First-principles data

crystal  symmetry  case  theory  remark  surface energy σ [J/m2]
tetragonal GeSc2S4 (100)  I-4m2, No. 119  5.2 Å film  GGA-PBE  doubtful: it includes the strain energy of another functional's geometry  0.17
Sc3Al2N5  Immm  (001) surface, 7.6 Å film  SCAN  doubtful: it includes the strain energy of another functional's geometry  2.92